{"formula": "Mn2Al", "sg": "Fmmm", "xc": "r2SCAN", "DOS within ~0.4 eV of EF [states/eV per atom]": 0.791}
{"formula": "tetragonal YCuBC", "sg": "P4/nmm, #129", "case": "Co atom occupying a Cu lattice site (CoCu), on 1 of 8 sublattice sites", "xc": "LDA", "remark": "doubtful: it includes the strain energy of another functional's geometry", "ΔE_sub [eV]": -0.41}
{"formula": "ZrTiS4", "case": "sheet", "xc": "HSE06", "electron affinity χ [eV]": 5.45}
{"formula": "hexagonal Ca₃PdIn₃Ge₂(101̄0) surface", "sg": "P6̄2m, #189", "case": "12.6 Å thick layer", "xc": "r2SCAN", "average nearest-neighbor distance [Å]": 2.869, "vertical distance between the film's topmost and bottommost nuclei [Å]": 11.53, "shortest nearest-neighbor distance [Å]": 2.747}
{"formula": "tetragonal Ga₂Se₂Te", "sg": "I4₁md, #109", "case": "Al atom occupying a Ga lattice site (AlGa), dopant: Al, 12.5%", "xc": "DD-RSH-CAM", "theoretical largest energy gap near the Fermi level [eV]": 2.953, "theoretical electronic gap between occupied and empty levels [eV]": 2.953}
{"formula": "tetragonal indium antimonide(001) surface", "sg": "P4₂/mnm, #136", "case": "11.6 Å thick layer", "xc": "r2SCAN", "average nearest-neighbor distance [Å]": 2.807, "vertical distance between the film's topmost and bottommost nuclei [Å]": 9.790, "shortest nearest-neighbor distance [Å]": 2.781}
{"formula": "monoclinic Ag₄Zn₂Ga₅", "sg": "C2/m, #12", "xc": "PBEsol", "volume [A^3/atom]": 16.3}
{"formula": "CoNiCu2", "sg": "R3m", "xc": "LDA", "total magnetic moment per atom [μB per atom]": 0.52}